Calculated properties

Zr segregant at the N-terminated Rh(111)/TiN(111) coincidence interface (one impurity atom per 1.00 nm², near-coincidence match of 16:13 surface cells, in-plane rotation 13.9°, misfit accommodated by straining TiN -0.4% and -0.4%) was studied in GGA-PBEsol (remark: not checked against measurements; an idealized interface, with no sites tried inside the TiN), where its E_seg at the most favorable segregation site, relative to a substitutional site in bulk Rh (negative if bound) equals -1.78 eV.
Within r²SCAN, Pd impurity in the Σ5 (001) twist GB of fcc Rh (Rh substitutional site, 1.1 Å off the boundary plane, 1 solute/0.72 nm²) (remark: this method missed its lab check) is found to have a solute segregation energy, referenced to a substitutional site in bulk Rh (negative values favour segregation) of -0.16 eV.